Calculations on monoclinic Ba₂V₄Te₃O₁₈ (C2/c) (r²SCAN-relaxed geometry) with HSE06 yield a calculated VBM–CBM gap of 4.2 eV. Calculations on FePS3 (C2/m) with RPBE (remark: the highest of several in any direction) yield an ωLO(Γ) of 560 1/cm.